{"formula": "lead tetroxide", "sg": "Pbam, #55", "xc": "HSE06", "computed smallest direct gap [eV]": 2.645, "hole mass (harmonic mean over directions) [m_e]": 0.666}
{"formula": "tetragonal CHN", "case": "at a pressure of 1 GPa", "xc": "HSE06+D3", "computed smallest direct gap [eV]": 8.466, "hole mass (harmonic mean over directions) [m_e]": 2.452}
{"formula": "Li2CaPbCl6", "sg": "R3", "case": "-1.5% uniaxial strain along [0001]", "xc": "HSE06", "computed smallest direct gap [eV]": 5.210, "energy relative to the unstrained cell [meV/atom]": 0.504, "uniaxial stress, positive in tension [GPa]": -0.352}
{"formula": "CaAg₂Br₄", "sg": "C2/m, #12", "xc": "GFN1-xTB (tight binding)", "computed smallest direct gap [eV]": 2.398}
{"formula": "AgAuBr4", "sg": "C2/m", "xc": "PBE0-1/3", "computed smallest direct gap [eV]": 2.647, "median energy of the optical transitions [eV]": 5.069}
{"formula": "CsPCl6", "sg": "F-43m", "xc": "MS-B86bl", "computed smallest direct gap [eV]": 2.542}
{"formula": "ordered SnSe₀.₅Te₀.₅", "sg": "Pmn2₁, #31", "case": "+1.6% strain applied along the [100] axis", "xc": "evGW@r²SCAN", "computed smallest direct gap [eV]": 1.070}
{"formula": "ordered WSe₀.₂₅Te₁.₇₅", "sg": "Pm, #6", "case": "+2.4% strain applied along the [100] axis", "xc": "GW (G0W0 from PBEsol)", "computed smallest direct gap [eV]": 1.085}